{"compound": "ruthenium", "space_group": "P6_3/mmc", "system": "foreign Mn atom on the (0001) crystal face, unreconstructed vicinal (01-19) surface with alternating A and B steps, mean terrace width 10.5 Å, Mn adatom attached to the close-packed B step (triangular microfacet), one Mn per 8.1 Å of step length", "method": "PBEsol", "magnetic moment of Mn [μB]": 3.5}